Simulation summary

F on O's site in amorphous In2O3, at an O site originally bonded to In at 2.12 Å, In at 2.12 Å, In at 2.18 Å, In at 2.25 Å by HISS (remark: a learned potential made the glass; not checked against measurements; one site in one model) => Fermi level, counted upwards from the conduction band minimum, at which the ion takes two electrons and parts into a neutral O vacancy and a distant ion (charge +1) 0.76 eV
F on O's site in amorphous Ga-Zn oxide (Ga:Zn = 5:1), at an O site originally bonded to Ga at 1.83 Å, Ga at 1.86 Å, Ga at 1.93 Å by HISS (remark: a learned potential made the glass; not checked against measurements; one site in one model) => Fermi level, counted upwards from the conduction band minimum, at which the ion takes two electrons and parts into a neutral O vacancy and a distant ion (charge +1) -0.40 eV
fluorine incorporated in place of oxygen in an amorphous oxide of In, Ga and Zn in the atomic ratio 5:1:3, first shell of the O site before the defect is introduced: Zn at 1.99 Å, In at 2.05 and 2.09 Å by DFT-r2SCAN (remark: a learned potential made the glass; not checked against measurements; one site in one model) => Fermi level, counted upwards from the conduction band minimum, at which the ion takes two electrons and parts into a neutral O vacancy and a distant ion (charge +1) 0.65 eV
substitutional F at the O site in amorphous InGaZnO4 quenched at 3 K/ps, at the oxygen site whose three bonds to indium measured 2.06, 2.09 and 2.10 Å before defect formation by DFT-r2SCAN (remark: a learned potential made the glass; not checked against measurements; one site in one model) => Fermi level, counted upwards from the conduction band minimum, at which the ion takes two electrons and parts into a neutral O vacancy and a distant ion (charge +1) 0.63 eV
O-site F in amorphous In-Ga mixed oxide ([In]:[Ga] = 3:1), site: O, original bonds: O–Ga 1.93 Å, O–Ga 1.93 Å, O–In 2.13 Å by HSE06 (relaxed in HSE06) (remark: a learned potential made the glass; not checked against measurements; one site in one model) => Fermi level, counted upwards from the conduction band minimum, at which the ion takes two electrons and parts into a neutral O vacancy and a distant ion (charge +1) 0.76 eV
O-site F in amorphous Ga-Zn mixed oxide ([Ga]:[Zn] = 1:2), on a fourfold-coordinated O site with Zn neighbors at 1.96, 1.97, 1.99 and 2.00 Å in the defect-free host by DFT-r2SCAN (remark: a learned potential made the glass; not checked against measurements; one site in one model) => Fermi level, counted upwards from the conduction band minimum, at which the ion takes two electrons and parts into a neutral O vacancy and a distant ion (charge +1) 0.53 eV
O-site F in amorphous In-Ga mixed oxide ([In]:[Ga] = 1:2), site: O, original bonds: O–Ga 1.84 Å, O–Ga 1.88 Å, O–In 2.17 Å by HISS (remark: a learned potential made the glass; not checked against measurements; one site in one model) => Fermi level, counted upwards from the conduction band minimum, at which the ion takes two electrons and parts into a neutral O vacancy and a distant ion (charge +1) 0.15 eV
O-site F in amorphous In-Zn mixed oxide ([In]:[Zn] = 1:3), site: O, original first shell: 3 Zn at 1.98/2.03/2.04 Å + 1 In at 2.06 Å by HSE06 (relaxed in HSE06) (remark: a learned potential made the glass; not checked against measurements; one site in one model) => Fermi level, counted upwards from the conduction band minimum, at which the ion takes two electrons and parts into a neutral O vacancy and a distant ion (charge +1) 0.85 eV